With r2SCAN, we obtain for a neutral Fe self-interstitial in Ba2Fe2OSe2F2 in I4/mmm, No. 139 (36-atom host supercell) a largest host-atom relaxation distance of 0.517 Å.

Calculations on a (0001)-oriented surface of hexagonal LaH3O3 in P6_3/m, No. 176 (9.5 Å thick film) with HSE06 yield a calculated band gap of 5.44 eV.

Calculations on the (11-20) surface of VHf2TaC4 in R-3m (7.9 Å film) with r2SCAN yield a calculated band gap of 0.00 eV.

Calculations on the (11-20) surface of MgCN2 in P63/mmc (6.5 Å film) with r2SCAN yield an E_vac − E_CBM of 1.79 eV.

With r2SCAN+SOC, we obtain for the Mn-Pd-Pt-Zn compound MnPd2Pt2Zn3 in Pmmm, No. 47 an electronic density of states near the Fermi level (within about 0.4 eV) of 0.235 states/eV per atom, a largest local spin magnetic moment μ_spin of 4.127 Bohr magnetons and a maximum absolute local orbital moment of 0.028 Bohr magnetons.

Calculations on the Co-Ni compound Co4Ni5 in I4/mmm, No. 139 with MACE-MPA-0 (machine-learned potential) (remark: without LO-TO splitting) yield a highest-frequency Γ mode without LO–TO splitting of 251 cm⁻¹.

With PBEsol, we obtain for a (11-20) thin film of magnesium cadmium mercury telluride (MgCd2HgTe4) (thickness ≈ 9 Å, S substituted for the outermost Te) an E_vac − E_CBM of 4.55 eV.

With mBEEF, we obtain for I at the S position (next to 2 Cu and 2 Pt) in platinum copper sulfide (Pt2CuS4) in P-1, No. 2 (on 1 of 24 sublattice sites) a calculated max. energy gap near E_F of 0.387 eV and a calculated occupied-unoccupied gap of 0.000 eV.

With AM05, we obtain for a neutral Al self-interstitial in indium aluminum antimonide (InAl5Sb6) in P3m1, No. 156 (48-atom supercell, elemental reference states) (remark: doubtful: it includes the strain energy of another functional's geometry) a ΔE_f of 2.02 eV.

Calculations on a neutral Ti-on-Hf antisite (site 2 of 2) in Hf2TiVO8 in Pmmm (36-atom cell) with r2SCAN yield a total spin moment per cell of 3 Bohr magnetons and a largest local spin magnetic moment μ_spin of 0.918 Bohr magnetons.

With HSE06, we obtain for Ge substituting for Sn (site 1 of 3) in Ba2CuZn3Sn4 in C222 (1 in 12) an electronic density of states near the Fermi level (within about 0.4 eV) of 0.281 states/eV per atom.

With r2SCAN+SOC, we obtain for Sn at the Sb position in barium gold gallium antimonide (Ba2Au4Ga3Sb) in P-4m2, No. 115 (on 1 of 4 sublattice sites) (remark: doubtful: it includes the strain energy of another functional's geometry) a substitution energy of -0.06 eV.

With r2SCAN, we obtain for a neutral Ni vacancy (16-fold site) in TaNi5 in F-43m (24-atom cell) an electronic density of states near the Fermi level (within about 0.4 eV) of 0.818 states/eV per atom.

Calculations on the (010) surface of LuNi in Pnma (6.0 Å film) with HSE06 yield an electronic density of states near the Fermi level (within about 0.2 eV) of 0.369 states/eV per atom.

With r2SCAN, we obtain for neutral La on the Al site in lanthanum aluminum silicide (La2AlSi2) in P4/mbm, No. 127 (30-atom supercell, elemental reference states) a ΔE_f of 0.62 eV.

Calculations on Sn at the Ta position in tantalum phosphide (TaP) in I4_1md, No. 109 (on 1 of 18 sublattice sites) with r2SCAN (remark: doubtful: the k-mesh, or the interpolation on it, may be too coarse) yield a length of lattice vector c of 11.47 Å.

Calculations on the Cr-Al compound CrAl in P4/nmm, No. 129 with r2SCAN yield a cell volume per atom of 12.9 A^3/atom.

With EAM (force field), we obtain for PdNiAu6 in I4/mmm a lowest optical-branch frequency at the BZ center (negative for an imaginary mode) of 60.89 cm⁻¹.

Calculations on Mg at the Sn position in rutile SnO2 (on 1 of 8 sublattice sites) with r2SCAN yield a total spin moment per cell of 2 Bohr magnetons and a largest local spin magnetic moment μ_spin of 0.245 Bohr magnetons.

Calculations on a neutral C vacancy in Ta5VCN5 in P3m1 (48-atom cell) with PBEsol+DMFT yield a largest lasting magnetic moment of any d shell in the paramagnetic regime of 0.000 Bohr magnetons and a largest instantaneous d-electron local moment of 1.691 Bohr magnetons.

Calculations on a (11-20)-oriented surface of InTeS2 in R-3m, No. 166 (13.2 Å thick film) with r2SCAN+D3(BJ) yield an electronic density of states near the Fermi level (within about 0.2 eV) of 0.246 states/eV per atom.

With r2SCAN, we obtain for a (11-20)-oriented surface of rubidium potassium silver telluride (RbKAg2Te2) in P-3m1, No. 164 (7.1 Å thick film) an E_vac − E_CBM of 2.73 eV.

Calculations on CoBiS2 in C2/m with PBEsol yield an incompressibility of 97 GPa.

With HSE06, we obtain for a 2D slab of PtPd2Te3Se3 a calculated max. energy gap near E_F of 1.013 eV and a calculated occupied-unoccupied gap of 1.013 eV.

With HSE06, we obtain for a neutral Pd vacancy (next to 8 Pd and 4 Zn) in palladium zinc arsenide (Pd8Zn2As) in Immm, No. 71 (33-atom host supercell) an electronic density of states near the Fermi level (within about 0.4 eV) of 0.265 states/eV per atom.

Calculations on the Ag-In compound Ag5In4 in P-1, No. 2 with SOGGA yield an electronic density of states near the Fermi level (within about 0.4 eV) of 0.333 states/eV per atom.

Calculations on a neutral vanadium vacancy in magnesium vanadium germanide (MgVGe) in P4/nmm, No. 129 (24-atom supercell, elemental reference states) with PBEsol yield a ΔE_f of 2.01 eV.

With PBEsol, we obtain for Pd at the Al position (site 3 of 3) in W-Al compound WAl5 in P6_322, No. 182 (on 1 of 30 sublattice sites) a substitution energy of -0.75 eV.

With r2SCAN, we obtain for B at the C position (next to 2 Nb, 3 Ta and 1 Ti) in tantalum niobium titanium carbide (Ta3Nb2TiC6) in P-1, No. 2 (on 1 of 12 sublattice sites) a substitution energy of 0.28 eV.

With PBEsol, we obtain for a (101) film of Sc5Cu4Al (about 13 Å thick ({510} on the underlying cubic axes), with Ag for the outermost Cu) an electronic density of states near the Fermi level (within about 0.2 eV) of 0.875 states/eV per atom, a spin polarisation near the Fermi level of 1.33 % and a largest local spin magnetic moment μ_spin of 0.081 Bohr magnetons.

With r2SCAN, we obtain for CaCo2B2N in I4/mmm an electronic density of states near the Fermi level (within about 0.4 eV) of 0.475 states/eV per atom, a spin polarisation near the Fermi level of -58.66 % and a largest local spin magnetic moment μ_spin of 0.641 Bohr magnetons.

Calculations on Te substituting for I (site 2 of 2) in EuLaI4 in C2/c (1 in 16) with PBEsol (remark: doubtful) yield an electronic density of states near the Fermi level (within about 0.4 eV) of 0.420 states/eV per atom and a spin polarisation near the Fermi level of 60.61 %.